crystal	symmetry	system	theory	remark	result
non-crystalline In-Ga oxide of metal composition In:Ga = 3:1	-	O atom (bonded to 4 In; 3.72 Å from the defect) at an O vacancy (charge +2; the missing O was bonded to 3 In and 1 Ga; nearest metals In at 2.2 Å, Ga at 2.3 Å, In at 2.3 Å, In at 2.8 Å and Ga at 3.1 Å)	HSE06 on r2SCAN geometries	such values missed their lab check; a learned potential made the glass	quadrupole coupling C_Q of ¹⁷O -2.06 MHz
O-doped zinc-blende GaN with 12.5% anion substitution and compensating cation vacancies on 4.17% of cation sites	-	Ga46N42O6 periodic cell, no epitaxial constraint, relaxed lattice	GGA-PBEsol	not checked against measurements	energy relative to the wurtzite phase 21.0 meV per formula unit
diamond cubic Si	Fd-3m	Sn on Si's site next to interstitial Si, net spin 0 μB at charge +2 and 1 μB at charge +1	HISS	one charge is never the lowest (negative U); this method missed its lab check	transition level above valence band (+2/+1) 0.90 eV; transition level below conduction band (+2/+1) 0.52 eV
reaction SeH(CF3)(g) → Se(CF3)(g) + H(g)	-	-	ωB97M-V//ωB97X-D3(BJ)	not checked against measurements	bond dissociation energy at 0 K 3.26 eV
lone silver adatom on suspended monolayer 1H-MoSe2 with a molybdenum monovacancy	-	as adsorbed, periodic sheet model with 80 atoms	HSE06+rVV10 on r2SCAN+rVV10 geometries	-	highest filled level relative to the vacuum (on the atom's side) -5.46 eV; lowest empty level relative to the vacuum (on the atom's side) -4.83 eV
amorphous InGaZnO_x (In/Ga/Zn molar ratio 1/3/6)	-	Zn atom (with a share of the trapped electrons; neighbours O at 2.03, 2.03 and 2.05 Å; nearest metal Zn at 2.49 Å; 2.82 Å from the defect) at an O vacancy holding one H (charge -1; as H on metal; the missing O was bonded to 1 In and 2 Zn; nearest metals Zn at 1.8 Å, In at 2.1 Å, Zn at 2.8 Å, Zn at 2.8 Å and Zn at 3.0 Å)	LAK ΔSCF on r2SCAN geometries	not checked against measurements; a learned potential made the glass; it may ionize in a larger cell; metals trap two of the electrons, and in HSE06 such forms are almost never as stable as charge +1; without the cell's charged background, about 0.2 eV higher per unit of positive charge	core-level Zn 2p binding-energy shift (relative to its element's mean in the defect-free film) -0.27 eV
amorphous SiO2 bearing 4.1 OH groups per square nanometer	-	C atom (in C3H6O; bonded to 3 H and C; C-C 1.52 Å) of reacted acetone (inserted into a surface Si-O bond), 0.69 nm⁻² coverage	PBEsol ΔSCF on r2SCAN+rVV10 geometries	its lab check passed, but had no case like this; one small patch, and a learned potential made the glass; the surface is metastable, as it has a lower form; other products may be lower	core-level C 1s binding energy (from the vacuum level of the adsorbate-free surface, calibrated to one measured line) 290.71 eV
wurtzite-structure Ga0.75Sc0.25N with 12.5% of its cation sites occupied by In	-	unstressed, disorder represented by a single Ga30Sc12In6N48 quasirandom cell	DFT-LDA	not checked against measurements	electromechanical coupling kt² 7.7 %
Ir(111), with a quarter layer of O in fcc hollows (2×2)	-	reaction RuCp2 → Ru(C5H5)* + C5H5* (dissociative adsorption), 1.02 nm² cell	r2SCAN+rVV10	not checked against measurements	adsorption energy before reaction (negative if bound) -0.62 eV; reaction energy (from the separated reactants to the product) -0.89 eV; reaction energy (from the separated reactants to the product, at the best site found) -2.65 eV
β-silicon nitride	-	Sb_Si, total magnetic moment 1 μB for q = 0 and 0 μB for q = -1, metastable configuration at q = 0	DD-r2SCAN	it has rearranged away from the named sites; one charge is never the lowest (negative U); from an extrapolated curve; such barriers missed their lab check, and real ones can be far lower	classical capture barrier from the configuration-coordinate curves (hole capture at charge -1) 0.63 eV
Mo (110), bare	-	reaction Ru(tmm)(CO)3 → Ru(tmm)(CO)2* + CO* (Ru(tmm)(CO)3 = tricarbonyl(trimethylenemethane)ruthenium) at a full inhibitor layer of trimethoxy(propyl)silane (bound by Si(nPr)(OMe)3 → SiC5H13O2* + CH2O* + ½ H2; 2.0 per nm²), 1.54 nm² periodic slab model	r2SCAN+rVV10	not checked against measurements; from a constrained structure, not a true saddle; the inhibitors move aside, over an unknown barrier; the top may be a constrained point on the way into the layer	transition-state energy (relative to the separated reactants) 0.44 eV; shift of the transition-state energy by the inhibitor (inhibited less uninhibited surface, each at its best site) 5.79 eV
interstitial O in amorphous Ga-Zn-O with an Ga/Zn atomic ratio of 1/2	-	at a site where it rests at charge 0 as a peroxide ion, with O bonded to Zn at 1.97 Å, Zn at 2.04 Å, Zn at 2.20 Å, and O bonded to Zn at 2.01 Å, Ga at 2.20 Å, Zn at 2.50 Å	HSE06 (relaxed in HSE06)	a learned potential made the glass; not checked against measurements, and a related check on crystals missed; the RPA puts such levels lower in energy; one site in one model; includes a lasting rearrangement of the glass	transition level below conduction band (0/-2) 0.93 eV
gaseous TiCp2Br2	-	-	PBE0-D3(BJ)	-	shortest Ti-C distance (centre to ligand) 2.346 Å; longest Ti-C distance (centre to ligand) 2.398 Å; Ti-Br distance (centre to ligand) 2.494 Å; intrinsic atomic orbital charge on the central Ti 1.14 e; Bader charge on the central Ti 1.82 e
amorphous InGaZnO_x (In/Ga/Zn molar ratio 2/1/1)	-	O atom (bonded to 2 In and 2 Zn at 2.00 to 2.18 Å), pristine, quenched model 5	HSE06 on r2SCAN geometries	such values missed their lab check; a learned potential made the glass	quadrupole coupling C_Q of ¹⁷O -2.76 MHz
amorphous InGaZnO4 with a low mass density of 5.24 g cm⁻³	-	O atom (bonded to 2 In and 2 Zn; 3.58 Å from the defect) at interstitial H (charge +1; as a hydroxyl; nearest metals Ga at 2.5 Å, Zn at 2.5 Å, Zn at 2.9 Å, In at 3.1 Å and In at 3.4 Å)	r²SCAN	not checked against measurements; a learned potential made the glass; without the cell's charged background, about 0.2 eV higher per unit of positive charge; with the core hole its sign may differ	initial-state O 1s binding-energy shift (relative to its element's mean in the defect-free film) 0.79 eV; initial-state O 1s binding-energy shift (relative to the same atom without the defect) -0.15 eV
bare Co(0001)	-	ordered monolayer of the sulfonic acid C4H10O3S (R-SO3H → RSO3* + ½ H2, R = butyl), 3.17 molecules per nm², 1 per cell	r2SCAN+rVV10 on rev-vdW-DF2 geometries	this kind of calculation missed its lab check; such changes were mostly too negative	change in work function on coating -2.16 eV
ruthenium	P6_3/mmc	non-close-packed step running along [1-100] on the (0001) surface, unreconstructed, monatomic height	GGA-PBEsol	the same calculation in r2SCAN+rVV10 missed its lab check; not converged with the slab's thickness or the k-mesh	ratio of step energies (this one's per length to that of the close-packed steps (A and B in turn)) 1.14
amorphous In-Ga-Zn oxide (In:Ga:Zn = 4:2:3)	-	O atom (bonded to 1 In and 2 Ga at 1.84 to 2.10 Å), defect-free, quenched sample 5	LAK on r2SCAN geometries	such values missed their lab check; a learned potential made the glass	quadrupole coupling C_Q of ¹⁷O 4.55 MHz
gas-phase GeH2(GeH3) fragmentation yielding GeH2 and GeH3	-	-	CCSD(T)//ωB97X-D3(BJ)	not checked against measurements	bond dissociation energy at 0 K 1.91 eV
gaseous SnMe3(OPh)⁺	-	doublet, cation of: trimethyl(phenoxo)tin	ωB97X-D3(BJ)	-	Hirshfeld spin population on the phenoxo ligand 0.99
isolated slab with 6 metal-atom layers built from bulk P42/nmc HfO2 in the (101) orientation	-	indexed using lattice constants 3.6 × 3.6 × 5.2 Å, uncoated, 1 V_O and 2 Hf-site Lu per lateral cell of 45 Å², dopants confined to the second cation plane from the top	r2SCAN+rVV10	not checked against measurements; the doped film is only metastable	solution energy (taking up bixbyite Lu2O3 and giving off monoclinic HfO2) -0.569 eV per Lu; change on doping in the vacuum-level step (face near the dopants minus far face) -1.02 eV
adlayer of OH on Si-terminated IrSi(011) (axes b < a < c)	-	periodic surface cell of 1.57 square nanometres	rev-vdW-DF2	the surface itself rearranges; at best metastable in rev-vdW-DF2; may be far too high, as forms that rebuild the surface were set aside; the thin slab's top layer has slid	work function (15.9 per nm²) 4.43 eV; mean Bader charge per adsorbate (15.9 per nm²) -0.73 e
amorphous Al2O3 surface bearing 7.2 OH groups per nm²	-	MoO2Cl2 adsorbed on a full inhibitor layer of 1,2,4-triazole (bound by triazole + OH* → C2H2N3* + H2O; 2.7 per nm²), 1.11 nm² periodic slab model	r2SCAN+rVV10	one patch of a glass that a learned potential made; the slab has a lower form	shortest distance from the molecule's Cl to the surface's H 2.58 Å; shortest distance from the molecule's Mo to an inhibitor's N 2.22 Å; shortest distance from the molecule's O to the surface's Al 2.01 Å; height of the precursor's Mo above the undisturbed layer's top heavy atom -0.2 Å; net Bader charge of the adsorbed molecule -0.20 e
reaction TaF(NH2)(g) + e⁻ → TaF(g) + NH2⁺(g) + 2e⁻	-	-	ωB97M-V//ωB97X-D3(BJ)	not checked against measurements; a ground state's spin is unsure	thermochemical threshold energy at 0 K 15.60 eV
diffusion of the Si vacancy in bulk C54 TiSi2	-	-	r2SCAN+rVV10	the same calculation in r2SCAN missed its lab check	migration barrier 0.41 eV
free-standing ZrO2 slab (parent phase: monoclinic P21/c, orientation: (111), cation layers: 5)	-	after adsorption of 2 H2O per 49 Å² on each of the two surfaces	r2SCAN+rVV10	not checked against measurements	effective coordination number in cation layer 1 (counted from the surface, mean of both faces) 6.3; effective coordination number in cation layer 2 (counted from the surface, mean of both faces) 6.6; effective coordination number in cation layer 3 (counted from the surface, mean of both faces) 6.7
bcc W(100) roughened by 0.5 monolayer of its own atoms on random lattice sites	-	arithmetic mean, n = 2 samples, simulation cell 161 Å² in area	PBEsol + Boltzmann transport	the same calculation in r2SCAN missed its lab check; the bare face reconstructs in this cell	diffuseness 1 - p of electron scattering (share of drift momentum lost, 0 if specular) 0.815; added resistivity times thickness per surface of a thick film 14.11 μΩ cm nm
polycrystalline θ-CuAl2 interconnect line with a 1 nm nonconducting liner	-	aspect ratio of 2, T = 295 K, totally diffuse walls, grain length matching line width	r2SCAN + a Boltzmann-Landauer line model	not checked against measurements; some of the line model's inputs missed their lab checks; the comparison may favor copper; the grain boundaries' resistance may not be converged	ratio of its resistance to that of a Cu line with a 1 nm liner (10 nm wide trench) 2.46; ratio of its resistance to that of a Cu line with a 1 nm liner (20 nm wide trench) 2.57; ratio of its resistance to that of a Cu line with a 1 nm liner (50 nm wide trench) 2.82
AlH3* dissociation to AlH2* + H* on the IrAl(110) surface exposing both Al and Ir	-	-	optB88-vdW//rev-vdW-DF2	this method puts whole depositions too far uphill; a bond is so stretched that an adsorbate may be little more than its pieces	reaction energy (each species adsorbed separately) -0.23 eV
chlorinated monoclinic HfO2(-111), with 2.3 terminal Cl and 6.9 bridging Cl per nm²	-	-	PBEsol ΔSCF on r2SCAN+rVV10 geometries	its lab check passed, but had no case like this	core-level O 1s binding energy (interior line, about 6 Å deep, from the vacuum level, calibrated to one measured line) 537.06 eV
gas-phase abstraction Ru(cymene)(chd) + H → Ru(cyclo[C(CH(CH3)2)CHCHC(CH2)CHCH])(chd) + H2	-	chd: 1,3-cyclohexadiene, cymene: p-cymene	transition-state theory with Eckart tunneling on PBE0-D3(BJ)//ωB97X-D3(BJ)	not checked against measurements	log10 of the rate constant in cm³ molecule⁻¹ s⁻¹ (100 °C, high-pressure limit) -12.3; log10 of the rate constant in cm³ molecule⁻¹ s⁻¹ (200 °C, high-pressure limit) -12.1; log10 of the rate constant in cm³ molecule⁻¹ s⁻¹ (300 °C, high-pressure limit) -11.8; log10 of the rate constant in cm³ molecule⁻¹ s⁻¹ (400 °C, high-pressure limit) -11.7
gas-phase ion-pair formation e⁻ + SiH2(OMe) → SiH2⁻ + OCH3⁺ (rearranged) + e⁻	-	-	B2GP-PLYP-D3(BJ)//ωB97X-D3(BJ)	not checked against measurements	thermochemical threshold energy at 0 K 9.95 eV